lithium copper aluminum sulfide (LiCuAl2S4) (P2_1, no. 4) by DD-RSH-CAM with spin-orbit coupling -> calculated lowest direct band-to-band transition energy minus band gap in DD-RSH-CAM 0.01 eV
Ga2AlN3 (Imm2) by DD-RSH-CAM with spin-orbit coupling -> calculated lowest direct band-to-band transition energy minus band gap in DD-RSH-CAM 0.00 eV
Al2Si2O7 (C2/c) by DD-RSH-CAM -> calculated lowest direct band-to-band transition energy minus band gap in DD-RSH-CAM 0.00 eV
cesium zinc sulfide (Cs2Zn3S4) (Ibam, no. 72) by DD-RSH-CAM with spin-orbit coupling -> calculated lowest direct band-to-band transition energy minus band gap in DD-RSH-CAM 0.00 eV
α-MgSO4 by DD-RSH-CAM -> calculated lowest direct band-to-band transition energy minus band gap in DD-RSH-CAM 0.10 eV
strontium tantalum oxide (Sr5Ta4O15) (P-3m1, no. 164) by DD-RSH-CAM with spin-orbit coupling -> calculated lowest direct band-to-band transition energy minus band gap in DD-RSH-CAM 0.03 eV
ytterbium scandium tantalum oxide (Yb2ScTaO6) (P-1, no. 2) by DD-RSH-CAM with spin-orbit coupling -> calculated lowest direct band-to-band transition energy minus band gap in DD-RSH-CAM 0.02 eV
perovskite CsCdF3 by DD-RSH-CAM with spin-orbit coupling -> calculated lowest direct band-to-band transition energy minus band gap in DD-RSH-CAM 1.21 eV
B4 MgSe by DD-RSH-CAM with spin-orbit coupling -> calculated lowest direct band-to-band transition energy minus band gap in DD-RSH-CAM 0.00 eV
GeSi3C4 (I-42m, no. 121) by DD-RSH-CAM with spin-orbit coupling -> calculated lowest direct band-to-band transition energy minus band gap in DD-RSH-CAM 0.04 eV
CuBeGePN4 (I-4) by DD-RSH-CAM with spin-orbit coupling -> calculated lowest direct band-to-band transition energy minus band gap in DD-RSH-CAM 0.87 eV
CuMgBeAlS4 (Pc, no. 7) by DD-RSH-CAM with spin-orbit coupling -> calculated lowest direct band-to-band transition energy minus band gap in DD-RSH-CAM 0.00 eV
GaSbO4 (I4_1md, no. 109) by DD-RSH-CAM with spin-orbit coupling -> calculated lowest direct band-to-band transition energy minus band gap in DD-RSH-CAM 0.00 eV
In5Ga2N7 (P21) by DD-RSH-CAM with spin-orbit coupling -> calculated lowest direct band-to-band transition energy minus band gap in DD-RSH-CAM 0.00 eV
SeO2 (Pmc2_1, no. 26) by DD-RSH-CAM with spin-orbit coupling -> calculated lowest direct band-to-band transition energy minus band gap in DD-RSH-CAM 0.28 eV
CdI2-type HfS2 by DD-RSH-CAM with spin-orbit coupling -> calculated lowest direct band-to-band transition energy minus band gap in DD-RSH-CAM 0.92 eV